Relaxed structures from a DFT study of these cases:
- Si on Ga's site with added H near the interface of Al2O3 on GaN(0001)
- Si on Ga's site near the interface of Al2O3 on GaN(0001)

They can include metastable forms and reference structures, such as a clean host or a free molecule. Learned potentials proposed many of the starting structures, and made any amorphous part.

A periodic cell (Al52Ga74H5N75O79Si, charge +2), relaxed in r2SCAN:
286
Lattice="11.4785 0 0 -0.4415 11.47 0 -0.3313 -0.3754 23.6772" pbc="T T T"
N 7.857 5.488 0.041
N 0.797 10.08 0.035
N 8.738 2.449 0.11
N 2.526 3.994 0.063
N 10.95 4.774 0.115
N 6.538 0.163 0.232
N 0.337 1.673 0.192
N 4.748 6.256 0.171
N 1.687 7.048 0.241
N 6.963 8.546 0.155
N 3.903 9.357 0.19
N 10.038 7.822 0.294
N 9.157 10.882 0.289
Ga 5.158 1.474 0.659
Ga 2.16 2.186 0.681
Ga 7.351 3.727 0.66
Ga 4.311 4.455 0.732
Ga 2.544 10.618 0.732
Ga 8.298 0.725 0.84
Ga 10.474 2.996 0.752
Ga 1.224 5.226 0.772
Ga 9.572 5.989 0.783
Ga 6.555 6.741 0.76
Ga 3.484 7.564 0.802
Ga 0.343 8.344 0.79
Ga 5.668 9.819 0.816
Ga 10.969 11.323 0.789
Ga 8.681 9.078 0.874
N 5.182 1.427 2.664
N 2.112 2.189 2.667
N 10.505 2.951 2.715
N 7.396 3.717 2.672
N 4.306 4.479 2.705
N 1.228 5.249 2.732
N 6.528 6.777 2.73
N 0.355 8.311 2.737
N 2.532 10.605 2.723
N 8.289 0.678 2.775
N 9.613 6 2.75
N 3.434 7.553 2.755
N 8.729 9.077 2.813
N 5.649 9.843 2.763
N 10.963 11.35 2.753
Ga 3.43 0.925 3.327
Ga 0.359 1.682 3.342
Ga 5.639 3.203 3.313
Ga 2.553 3.962 3.335
Ga 7.836 5.485 3.339
Ga 4.762 6.258 3.335
Ga 1.671 7.027 3.328
Ga 10.063 7.785 3.326
Ga 6.508 0.175 3.354
Ga 8.725 2.473 3.352
Ga 10.942 4.728 3.357
Ga 6.956 8.555 3.389
Ga 3.874 9.347 3.355
Ga 0.793 10.076 3.368
Ga 9.178 10.876 3.382
N 6.52 0.168 5.31
N 3.401 0.901 5.304
N 0.358 1.644 5.316
N 8.74 2.457 5.316
N 5.64 3.214 5.283
N 2.534 3.982 5.305
N 10.942 4.722 5.32
N 7.856 5.521 5.3
N 4.737 6.288 5.3
N 1.567 7.099 5.324
N 10.189 7.812 5.334
N 6.993 8.574 5.341
N 3.866 9.346 5.322
N 9.195 10.868 5.343
N 0.742 9.907 5.396
Si 0.331 8.236 5.842
Ga 5.186 1.433 5.927
Ga 7.408 3.729 5.935
Ga 4.316 4.489 5.912
Ga 9.618 5.989 5.946
Ga 6.525 6.788 5.936
Ga 3.427 7.568 5.932
Ga 5.648 9.86 5.949
Ga 8.287 0.674 5.953
Ga 2.104 2.192 5.964
Ga 10.506 2.933 5.957
Ga 1.209 5.228 5.965
Ga 8.761 9.092 5.96
Ga 2.541 10.595 5.965
Ga 10.946 11.347 5.986
N 0.336 8.11 7.65
H 0.841 8.977 7.819
N 8.302 0.666 7.907
N 5.198 1.456 7.876
N 2.102 2.192 7.93
N 10.503 2.971 7.919
N 7.423 3.744 7.885
N 4.319 4.512 7.856
N 1.22 5.216 7.929
N 9.613 6.029 7.891
N 6.547 6.818 7.879
N 3.419 7.573 7.878
N 8.782 9.101 7.906
N 5.627 9.878 7.896
N 2.531 10.639 7.927
N -0.082 -0.052 7.95
Ga 8.73 2.453 8.54
Ga 5.651 3.245 8.495
Ga 2.592 3.965 8.539
Ga 7.842 5.528 8.549
Ga 4.783 6.296 8.479
Ga 6.979 8.617 8.508
Ga 6.522 0.2 8.551
Ga 3.478 0.982 8.584
Ga 0.33 1.757 8.633
Ga 10.896 4.753 8.575
Ga 1.729 6.955 8.554
Ga 10.025 7.782 8.568
Ga 3.872 9.355 8.552
Ga 9.185 10.889 8.599
Ga 0.879 10.569 8.852
N 5.641 3.261 10.416
N 4.789 6.328 10.396
N 7.004 8.675 10.433
N 6.495 0.255 10.491
N 3.405 0.927 10.531
N 8.748 2.459 10.471
N 2.609 3.985 10.492
N 10.881 4.756 10.538
N 7.827 5.546 10.506
N 1.696 7.043 10.509
N 10.095 7.774 10.498
N 3.861 9.381 10.478
N 9.229 10.899 10.534
N 0.35 1.649 10.623
N 0.813 10.062 10.643
Ga 7.401 3.73 11.049
Ga 1.228 5.219 11.001
Ga 4.39 4.563 11.067
Ga 6.52 6.877 11.07
Ga 3.501 7.59 11.081
Ga 8.781 9.12 11.096
Ga 5.651 9.929 11.066
Ga 8.277 0.684 11.185
Ga 5.166 1.531 11.168
Ga 2.136 2.226 11.21
Ga 10.473 2.946 11.156
Ga 9.545 6.03 11.275
Ga 0.346 8.235 11.253
Ga 2.593 10.622 11.269
Ga -0.1 -0.157 11.383
H 8.317 0.609 12.715
O 1.108 5.048 12.822
O 6.6 7.406 12.823
O 4.799 1.935 12.932
O 7.326 3.368 12.861
O 4.792 4.784 12.9
O 3.893 7.519 12.873
O 9.101 8.965 12.909
O 5.335 10.019 12.869
O 1.845 2.464 13.032
O 10.404 3.017 13.076
O 9.057 6.145 13.119
O 0.247 7.86 13.131
O -0.241 10.731 13.129
O 2.568 10.829 13.114
Al 5.614 3.307 13.745
Al 8.157 7.684 13.669
Al 0.52 3.612 13.796
Al 5.311 8.405 13.81
Al 8.729 2.914 13.895
Al 4.056 6.076 13.903
Al 0.862 6.396 13.939
Al 4.181 10.924 13.959
Al 10.577 9.207 14.102
Al 1.15 11.128 14.362
Al 2.854 2.396 14.518
O 8.673 1.336 14.745
O 2.458 6.194 14.738
O -0.258 5.244 14.827
O 6.98 8.641 14.842
Al 9.366 5.748 14.914
O 5.559 0.498 15.015
O 4.137 3.591 14.98
O 5.099 6.875 15.048
O 4.28 9.443 14.974
O 9.657 7.641 15.089
O 3.073 0.733 15.204
O 0.447 0.77 15.233
O 6.679 2.99 15.21
O 8.988 4.039 15.175
O 0.709 9.58 15.228
O 9.447 10.267 15.221
O 1.381 3.142 15.338
Al 10.164 0.524 15.394
Al 7.048 1.191 15.599
O 7.549 5.968 15.642
Al 7.963 9.662 15.943
Al 6.513 7.337 16.125
Al 7.466 4.246 16.275
Al 4.522 0.859 16.507
Al 2.469 6.525 16.479
Al -0.108 5.146 16.64
O 7.263 11.114 16.567
Al 0.644 2.026 16.654
Al 4.335 3.971 16.714
Al 4.102 9.189 16.667
O 10.329 1.542 16.824
O 0.759 6.65 16.794
O 2.646 8.231 16.836
Al 0.968 8.984 16.879
O 9.76 5.846 16.955
Al 9.606 7.625 17.03
O 7.965 8.289 17.077
O 6.163 1.47 17.211
O 3.81 2.376 17.269
O 5.915 4.542 17.344
O 5.346 8.069 17.35
O 3.202 5.216 17.398
O 10.744 8.917 17.433
O 0.11 3.645 17.509
O 4.001 10.776 17.468
O 8.5 3.849 17.764
Al 9.503 2.462 18.044
Al 7.133 0.373 18.088
O 1.523 1.42 18.137
O 1.543 9.826 18.454
Al 9.059 5.375 18.702
O 8.485 1.183 18.772
Al 3.282 2.314 18.957
O 9.683 7.22 19.006
Al 5.074 7.681 19.06
Al 10.277 9.332 19.109
Al 1.542 -0.034 19.183
Al 5.885 4.638 19.176
O 5.91 10.798 19.264
O -0.626 11.044 19.291
Al 0.316 3.486 19.374
O 2.149 3.682 19.386
Al 2.919 5.332 19.372
O 4.641 6.013 19.407
O 1.649 6.645 19.429
O 3.748 8.815 19.433
O 8.688 10.132 19.378
Al 4.099 10.654 19.37
O 10.553 2.224 19.478
O 10.694 4.967 19.468
O 3.394 0.595 19.6
Al 1.939 8.448 19.646
Al 9.871 0.517 19.686
O 4.812 3.265 19.657
O 7.523 5.208 19.701
Al -0.213 6.677 19.833
O 6.497 8.097 19.943
Al 7.117 9.689 19.873
O 0.101 8.513 20.085
O 1.58 -0.293 21.131
O 6.728 2.07 21.345
O 0.527 3.615 21.309
O 3.032 5.155 21.305
O 3.979 10.619 21.334
O 9.337 0.636 21.421
Al 5.236 2.931 21.529
O 5.796 4.763 21.538
O 2.035 8.634 21.472
O 3.41 2.28 21.552
O 8.95 3.853 21.579
Al 7.591 5.125 21.634
O 10.782 6.322 21.572
O 7.24 9.757 21.647
Al 3.162 0.452 21.664
O 8.013 6.912 21.731
Al 2.233 3.64 21.833
O 4.83 7.637 21.751
O 10.025 9.26 21.759
Al 0.473 9.584 21.754
Al 8.343 2.129 21.894
Al 10.599 4.514 21.896
Al 6.628 8.066 21.883
Al 4.475 5.892 21.981
Al 3.661 8.996 22.002
Al 9.618 7.525 22.14
Al 8.765 10.478 22.139
H -0.019 1.271 22.847
H 6.242 -0.242 22.887
H 1.364 6.696 22.897
N 3.09 0.5 23.652
N 5.26 2.853 23.652

A periodic cell (Al52Ga74H5N75O79Si, charge +1, net moment 1 μB), relaxed in r2SCAN:
286
Lattice="11.4785 0 0 -0.4415 11.47 0 -0.3313 -0.3754 23.6772" pbc="T T T"
N 7.864 5.495 0.035
N 0.796 10.087 0.036
N 8.74 2.457 0.1
N 2.525 4.009 0.07
N 10.952 4.787 0.122
N 6.974 8.546 0.141
N 6.547 0.173 0.202
N 0.331 1.688 0.168
N 4.755 6.256 0.152
N 1.686 7.049 0.22
N 3.906 9.362 0.2
N 10.04 7.825 0.277
N 9.152 10.883 0.278
Ga 5.173 1.487 0.638
Ga 2.15 2.201 0.668
Ga 7.356 3.737 0.66
Ga 4.315 4.462 0.734
Ga 2.543 10.624 0.733
Ga 8.302 0.734 0.834
Ga 10.472 3.008 0.753
Ga 1.223 5.238 0.791
Ga 9.574 6.001 0.795
Ga 6.557 6.745 0.758
Ga 3.481 7.55 0.782
Ga 0.342 8.338 0.777
Ga 5.692 9.83 0.789
Ga 10.959 11.342 0.768
Ga 8.691 9.077 0.877
N 5.207 1.446 2.633
N 2.099 2.219 2.645
N 10.506 2.967 2.712
N 7.402 3.73 2.668
N 4.309 4.479 2.703
N 1.227 5.272 2.748
N 6.53 6.784 2.725
N 3.428 7.529 2.732
N 0.351 8.303 2.716
N 5.688 9.854 2.729
N 10.945 11.378 2.724
N 8.29 0.692 2.766
N 9.617 6.018 2.761
N 8.746 9.08 2.814
N 2.54 10.61 2.781
Ga 3.45 1.001 3.259
Ga 0.355 1.698 3.348
Ga 5.651 3.217 3.324
Ga 4.768 6.253 3.345
Ga 3.939 9.296 3.27
Ga 0.727 10.071 3.307
Ga 6.515 0.187 3.353
Ga 8.729 2.485 3.361
Ga 2.55 3.984 3.35
Ga 10.941 4.739 3.377
Ga 7.841 5.496 3.352
Ga 1.662 7.048 3.373
Ga 10.077 7.793 3.374
Ga 6.977 8.556 3.393
Ga 9.169 10.887 3.388
N 6.518 0.177 5.306
N 3.42 0.954 5.251
N 0.361 1.658 5.313
N 8.745 2.467 5.32
N 5.645 3.219 5.291
N 2.53 3.998 5.316
N 10.945 4.735 5.334
N 7.865 5.533 5.309
N 4.739 6.288 5.304
N 7.004 8.577 5.34
N 3.928 9.302 5.253
N 0.731 9.941 5.346
Ga 2.565 10.58 5.345
N 9.192 10.878 5.339
N 1.56 7.148 5.381
N 10.22 7.842 5.384
Ga 4.316 4.491 5.93
Ga 6.527 6.793 5.95
Ga 8.289 0.685 5.962
Ga 5.193 1.441 5.954
Ga 2.097 2.206 5.983
Ga 10.51 2.943 5.981
Ga 7.414 3.74 5.951
Ga 1.206 5.256 5.996
Ga 9.629 6.008 5.971
Ga 3.428 7.563 5.955
Si 0.349 8.306 5.98
Ga 8.769 9.1 5.981
Ga 5.67 9.868 5.955
Ga 10.939 11.372 6.005
H 2.361 10.851 7.199
N 0.349 8.32 7.77
N 8.287 0.669 7.913
N 5.167 1.45 7.9
N 2.1 2.2 7.942
N 10.523 2.942 7.94
N 7.418 3.74 7.899
N 4.311 4.512 7.871
N 9.609 6.016 7.91
N 6.538 6.815 7.89
N 3.422 7.582 7.89
N 8.769 9.091 7.92
N 5.63 9.882 7.897
N -0.075 -0.103 7.951
N 1.212 5.267 7.954
N 2.509 10.653 8.182
Ga 5.642 3.241 8.513
Ga 4.77 6.296 8.494
Ga 6.979 8.613 8.52
Ga 6.509 0.206 8.569
Ga 8.737 2.451 8.55
Ga 2.57 3.988 8.554
Ga 10.901 4.738 8.59
Ga 7.838 5.526 8.562
Ga 1.679 7.053 8.562
Ga 10.052 7.777 8.568
Ga 3.897 9.34 8.57
Ga 9.18 10.886 8.589
Ga 3.444 1.016 8.685
Ga 0.351 1.669 8.651
Ga 0.717 10.064 8.676
N 5.634 3.256 10.436
N 4.776 6.326 10.41
N 6.99 8.668 10.445
N 6.485 0.251 10.511
N 8.74 2.453 10.484
N 2.598 3.982 10.51
N 7.813 5.538 10.518
N 1.685 7.042 10.534
N 10.08 7.755 10.514
N 3.855 9.375 10.495
N 9.216 10.89 10.528
N 3.404 0.945 10.604
N 0.35 1.633 10.642
N 10.873 4.743 10.556
N 0.781 10.001 10.605
Ga 1.22 5.223 11.006
Ga 7.395 3.724 11.06
Ga 4.379 4.561 11.078
Ga 6.508 6.871 11.075
Ga 3.483 7.585 11.098
Ga 8.776 9.11 11.09
Ga 5.638 9.924 11.079
Ga 8.278 0.672 11.188
Ga 5.163 1.53 11.209
Ga 2.118 2.23 11.243
Ga 10.474 2.928 11.157
Ga 2.534 10.612 11.228
Ga 9.534 6.02 11.277
Ga 0.331 8.227 11.283
Ga -0.523 11.277 11.327
H 8.31 0.61 12.72
O 1.102 5.047 12.836
O 6.58 7.395 12.833
O 7.322 3.379 12.881
O 4.781 4.788 12.914
O 3.868 7.5 12.895
O 9.083 8.961 12.914
O 5.333 9.997 12.887
O 4.806 1.948 12.971
O 1.833 2.478 13.07
O 10.395 3.012 13.087
O 9.032 6.139 13.13
O -0.251 10.718 13.109
O 2.553 10.837 13.104
O 0.226 7.859 13.173
Al 8.138 7.681 13.664
Al 5.609 3.327 13.757
Al 0.502 3.612 13.807
Al 5.288 8.38 13.815
Al 8.729 2.908 13.894
Al 4.022 6.059 13.93
Al 4.166 10.895 13.949
Al 0.84 6.387 13.951
Al 10.567 9.208 14.085
Al 1.132 11.153 14.32
Al 2.836 2.424 14.556
O 8.651 1.336 14.756
O -0.291 5.236 14.827
O 2.424 6.2 14.775
Al 9.336 5.742 14.913
O 6.965 8.626 14.855
O 5.533 0.468 15.021
O 4.113 3.633 14.998
O 4.241 9.418 14.976
O 5.084 6.86 15.061
O 9.651 7.629 15.101
O 0.412 0.797 15.181
O 3.038 0.759 15.226
O 6.647 2.986 15.236
O 8.98 4.022 15.191
O 0.711 9.637 15.239
O 9.436 10.248 15.219
Al 10.139 0.505 15.377
O 1.348 3.165 15.382
Al 7.02 1.18 15.597
O 7.529 5.947 15.646
Al 7.953 9.647 15.95
Al 6.501 7.32 16.128
Al 7.463 4.228 16.295
Al 4.498 0.845 16.504
Al 2.413 6.494 16.523
Al 0.615 1.977 16.644
Al -0.166 5.058 16.633
O 7.253 11.103 16.567
Al 4.348 3.977 16.731
Al 4.064 9.16 16.666
O 10.321 1.431 16.858
O 0.74 6.486 16.914
O 2.579 8.219 16.857
Al 0.977 9.116 16.896
O 9.725 5.83 16.963
Al 9.621 7.615 17.021
O 7.969 8.274 17.086
O 6.141 1.448 17.214
O 3.809 2.379 17.27
O 5.324 8.057 17.349
O 5.923 4.54 17.373
O 3.231 5.222 17.428
O 10.77 8.906 17.436
O -0.033 3.55 17.519
O 3.97 10.757 17.462
O 8.5 3.823 17.778
Al 9.558 2.464 18.035
Al 7.141 0.379 18.087
O 1.513 1.403 18.125
O 1.558 9.865 18.48
Al 9.057 5.365 18.697
O 8.486 1.197 18.772
Al 3.277 2.32 18.953
O 9.698 7.232 19.008
Al 5.068 7.68 19.062
Al 10.265 9.304 19.116
Al 1.526 -0.016 19.211
Al 5.888 4.641 19.201
O 5.901 10.799 19.254
O -0.634 11.022 19.31
Al 0.3 3.471 19.393
O 2.124 3.681 19.355
Al 2.924 5.323 19.374
O 4.645 6.017 19.438
O 3.746 8.817 19.431
O 8.678 10.124 19.359
Al 4.087 10.658 19.358
O 10.56 2.196 19.514
O 10.699 4.963 19.461
O 1.673 6.647 19.463
O 3.391 0.609 19.606
Al 1.944 8.45 19.65
Al 9.858 0.502 19.679
O 4.794 3.275 19.664
O 7.532 5.212 19.704
Al -0.193 6.67 19.814
O 6.496 8.094 19.935
Al 7.106 9.689 19.86
O 0.115 8.511 20.081
O 1.575 -0.276 21.141
O 6.727 2.08 21.334
O 0.53 3.62 21.316
O 3.038 5.139 21.301
O 3.977 10.626 21.331
O 9.321 0.627 21.414
Al 5.235 2.937 21.535
O 5.807 4.766 21.523
O 2.038 8.652 21.476
O 3.401 2.285 21.561
O 8.959 3.856 21.578
Al 7.602 5.128 21.636
O 10.79 6.322 21.559
O 7.235 9.756 21.633
Al 3.163 0.459 21.664
O 8.019 6.915 21.718
O 10.025 9.262 21.743
Al 0.472 9.591 21.75
O 4.829 7.647 21.751
Al 8.344 2.13 21.884
Al 2.231 3.644 21.854
Al 10.603 4.522 21.908
Al 6.632 8.065 21.875
Al 4.481 5.895 21.96
Al 3.663 9.007 22.007
Al 9.623 7.523 22.125
Al 8.758 10.474 22.132
H -0.03 1.294 22.823
H 6.258 -0.227 22.858
H 1.354 6.682 22.876
N 5.264 2.866 23.635
N 3.091 0.506 23.658

A periodic cell (Al52Ga74H5N75O79Si, charge +2), relaxed in r2SCAN:
286
Lattice="11.4785 0 0 -0.4415 11.47 0 -0.3313 -0.3754 23.6772" pbc="T T T"
N 0.792 10.087 0.042
N 8.734 2.458 0.109
N 2.521 4.004 0.077
N 10.947 4.785 0.124
N 7.858 5.496 0.051
N 6.534 0.174 0.231
N 0.334 1.682 0.195
N 4.743 6.266 0.186
N 6.962 8.554 0.159
N 3.898 9.362 0.203
N 1.682 7.059 0.262
N 10.036 7.831 0.297
N 9.154 10.889 0.29
Ga 5.153 1.485 0.662
Ga 2.156 2.195 0.689
Ga 7.348 3.735 0.662
Ga 4.307 4.463 0.74
Ga 2.537 10.627 0.738
Ga 8.296 0.734 0.835
Ga 10.47 3.004 0.751
Ga 1.218 5.234 0.785
Ga 9.572 6.002 0.792
Ga 6.557 6.75 0.761
Ga 3.478 7.572 0.816
Ga 0.333 8.357 0.802
Ga 5.67 9.83 0.811
Ga 10.964 11.333 0.793
Ga 8.681 9.087 0.878
N 5.175 1.44 2.667
N 2.107 2.203 2.675
N 10.499 2.962 2.713
N 7.392 3.727 2.677
N 4.301 4.49 2.72
N 6.533 6.789 2.734
N 2.526 10.613 2.732
N 8.286 0.691 2.769
N 1.22 5.266 2.752
N 9.615 6.021 2.765
N 3.424 7.56 2.791
N 0.345 8.325 2.752
N 8.727 9.089 2.819
N 5.653 9.857 2.76
N 10.957 11.362 2.755
Ga 6.507 0.196 3.346
Ga 3.424 0.937 3.334
Ga 0.352 1.693 3.347
Ga 5.636 3.213 3.323
Ga 2.546 3.975 3.347
Ga 7.841 5.492 3.339
Ga 4.771 6.265 3.326
Ga 1.651 7.047 3.335
Ga 3.878 9.366 3.341
Ga 8.722 2.482 3.356
Ga 10.93 4.732 3.364
Ga 10.059 7.806 3.361
Ga 6.956 8.568 3.389
Ga 0.783 10.089 3.387
Ga 9.172 10.89 3.386
N 6.528 0.217 5.302
N 3.397 0.909 5.304
N 0.35 1.662 5.314
N 8.732 2.467 5.317
N 5.631 3.228 5.293
N 2.527 4.003 5.318
N 10.906 4.705 5.324
N 7.887 5.509 5.301
N 4.82 6.268 5.298
N 6.979 8.586 5.347
N 3.911 9.407 5.309
N 9.178 10.886 5.34
N 1.322 7.079 5.353
N 10.143 7.855 5.383
N 0.732 9.941 5.395
Ga 5.172 1.449 5.948
Ga 4.309 4.488 5.94
H 2.14 7.246 5.93
Ga 11.368 -0.092 6.002
Ga 8.29 0.699 5.965
Ga 2.097 2.192 5.977
Ga 10.488 2.924 5.98
Ga 7.404 3.727 5.953
Ga 1.141 5.157 6.007
Ga 9.629 5.999 5.974
Ga 6.624 6.774 5.958
Si 0.226 8.354 5.994
Ga 8.735 9.122 5.986
Ga 5.706 9.943 5.962
Ga 2.534 10.609 5.992
Ga 3.954 7.716 6.074
N 0.332 8.313 7.765
N -0.08 -0.101 7.942
N 8.291 0.668 7.912
N 5.169 1.445 7.89
N 2.091 2.2 7.93
N 10.517 2.945 7.936
N 7.412 3.737 7.899
N 4.311 4.508 7.872
N 1.21 5.256 7.945
N 9.608 6.016 7.909
N 6.544 6.812 7.893
N 3.451 7.579 7.887
N 8.762 9.092 7.921
N 5.635 9.883 7.899
N 2.525 10.621 7.919
Ga 5.636 3.224 8.514
Ga 4.791 6.265 8.527
Ga 1.671 7.047 8.541
Ga 6.976 8.617 8.535
Ga 6.513 0.213 8.571
Ga 3.419 0.937 8.59
Ga 0.345 1.667 8.64
Ga 8.735 2.449 8.555
Ga 2.573 3.971 8.553
Ga 10.893 4.734 8.598
Ga 7.843 5.516 8.575
Ga 10.042 7.78 8.578
Ga 3.871 9.397 8.575
Ga 0.782 10.092 8.602
Ga 9.186 10.885 8.594
N 5.63 3.251 10.431
N 4.781 6.318 10.422
N 6.486 0.252 10.506
N 3.395 0.921 10.532
N 8.742 2.45 10.483
N 2.599 3.978 10.498
N 7.815 5.534 10.523
N 1.694 7.039 10.5
N 10.078 7.754 10.511
N 6.986 8.666 10.452
N 3.856 9.377 10.484
N 0.794 10.004 10.546
N 9.215 10.886 10.526
N 0.343 1.629 10.62
N 10.875 4.742 10.552
Ga 1.224 5.22 11.001
Ga 7.392 3.716 11.061
Ga 4.376 4.548 11.087
Ga 6.513 6.869 11.093
Ga 3.488 7.59 11.089
Ga 8.774 9.11 11.099
Ga 5.637 9.929 11.086
Ga 8.279 0.67 11.194
Ga 5.141 1.519 11.18
Ga 2.12 2.21 11.203
Ga 10.476 2.923 11.16
Ga 2.53 10.609 11.211
Ga 9.538 6.021 11.286
Ga 0.338 8.235 11.255
Ga -0.513 11.266 11.304
H 8.31 0.595 12.723
O 1.113 5.044 12.824
O 6.582 7.4 12.841
O 4.768 1.944 12.947
O 7.319 3.357 12.872
O 4.79 4.785 12.912
O 3.877 7.516 12.881
O 9.084 8.954 12.913
O 5.316 10.021 12.884
O 1.839 2.46 13.025
O 10.404 3.012 13.081
O 9.039 6.135 13.127
O 0.234 7.844 13.135
O -0.242 10.7 13.084
O 2.542 10.821 13.075
Al 8.141 7.677 13.678
Al 5.61 3.307 13.755
Al 0.525 3.601 13.795
Al 5.29 8.413 13.82
Al 8.731 2.909 13.897
Al 4.046 6.076 13.914
Al 0.856 6.386 13.942
Al 4.14 10.935 13.96
Al 10.57 9.197 14.083
Al 1.134 11.113 14.315
Al 2.869 2.382 14.494
O 8.672 1.334 14.748
O -0.265 5.233 14.827
O 2.448 6.192 14.751
Al 9.357 5.742 14.915
O 6.967 8.641 14.852
O 5.564 0.485 15.011
O 4.132 3.591 14.984
O 4.246 9.446 14.976
O 5.084 6.88 15.061
O 9.65 7.632 15.092
O 3.091 0.712 15.173
O 0.445 0.761 15.203
O 6.671 2.984 15.221
O 8.982 4.033 15.181
O 0.704 9.582 15.218
O 9.445 10.258 15.212
O 1.391 3.128 15.337
Al 10.165 0.514 15.382
Al 7.048 1.183 15.598
O 7.538 5.962 15.646
Al 7.963 9.658 15.943
Al 6.506 7.336 16.13
Al 7.462 4.239 16.281
Al 4.528 0.851 16.502
Al 2.452 6.515 16.493
Al 0.647 2.009 16.639
Al -0.125 5.123 16.639
O 7.269 11.11 16.571
Al 4.331 3.967 16.715
Al 4.087 9.184 16.668
O 10.339 1.512 16.824
O 0.75 6.609 16.825
O 2.626 8.226 16.848
Al 0.967 9.02 16.877
O 9.748 5.839 16.96
Al 9.609 7.621 17.025
O 7.966 8.286 17.081
O 6.162 1.461 17.212
O 3.811 2.367 17.265
O 5.911 4.538 17.349
O 3.205 5.212 17.409
O 5.338 8.072 17.355
O 10.748 8.915 17.433
O 0.081 3.62 17.508
O 3.993 10.773 17.473
O 8.5 3.839 17.769
Al 9.524 2.46 18.033
Al 7.139 0.373 18.088
O 1.528 1.413 18.129
O 1.544 9.836 18.461
Al 9.056 5.371 18.701
O 8.491 1.187 18.769
Al 3.272 2.311 18.947
O 9.686 7.221 19.01
Al 5.069 7.684 19.064
Al 10.273 9.326 19.109
Al 1.538 -0.03 19.19
Al 5.881 4.639 19.174
O 5.908 10.802 19.267
O -0.628 11.041 19.296
Al 0.312 3.485 19.378
O 2.141 3.68 19.385
Al 2.92 5.328 19.375
O 4.64 6.016 19.417
O 1.653 6.645 19.443
O 3.745 8.819 19.444
O 8.686 10.13 19.384
Al 4.096 10.658 19.371
O 10.558 2.218 19.484
O 10.694 4.965 19.471
O 3.392 0.601 19.611
Al 1.937 8.449 19.649
Al 9.869 0.516 19.687
O 4.802 3.273 19.661
O 7.519 5.208 19.704
Al -0.21 6.677 19.831
O 6.491 8.099 19.95
Al 7.113 9.691 19.875
O 0.102 8.515 20.087
O 1.575 -0.287 21.138
O 0.525 3.618 21.318
O 3.031 5.154 21.314
O 3.977 10.623 21.344
O 9.331 0.64 21.422
O 6.721 2.08 21.35
Al 5.229 2.94 21.529
O 2.03 8.638 21.48
O 3.407 2.286 21.568
O 8.949 3.86 21.585
O 5.793 4.769 21.551
Al 7.589 5.13 21.633
O 10.783 6.326 21.574
O 7.237 9.76 21.65
Al 3.159 0.458 21.667
O 8.012 6.916 21.735
Al 2.23 3.643 21.845
O 4.826 7.642 21.764
O 10.025 9.264 21.763
Al 0.469 9.588 21.756
Al 8.339 2.135 21.892
Al 10.598 4.521 21.901
Al 6.625 8.07 21.884
Al 4.471 5.897 21.989
Al 3.656 9.001 22.009
Al 9.617 7.529 22.141
Al 8.763 10.482 22.139
H 6.234 -0.229 22.886
H -0.018 1.28 22.85
H 1.36 6.708 22.918
N 3.085 0.508 23.66
N 5.256 2.863 23.661
